First-principles data

Calculations on MnTi3C4 in Cmmm, #65 with r2SCAN yield a volume per atom of 10 A^3/atom.
Calculations on Pt6FeTm in P4/mmm, #123 with r2SCAN yield a volume per atom of 16 A^3/atom.
Calculations on HfTa2O7 in P212121 with r2SCAN+rVV10 yield a volume per atom of 10 A^3/atom.
With r2SCAN+rVV10, we obtain for Sn2GaSb in P-42_1m, #113 a volume per atom of 32 A^3/atom.
With r2SCAN+rVV10, we obtain for Zn2TeS in I-42d, #122 a volume per atom of 23 A^3/atom.
Calculations on SnYb2Pb3Te6 in P3m1, #156 with r2SCAN+rVV10 yield a volume per atom of 33 A^3/atom.
Calculations on Ba2Ru2ZnSb4 in I4mm with r2SCAN yield a volume per atom of 27 A^3/atom.
With r2SCAN+U, we obtain for W2Ni2O9 in Cmc2_1, #36 a volume per atom of 14 A^3/atom.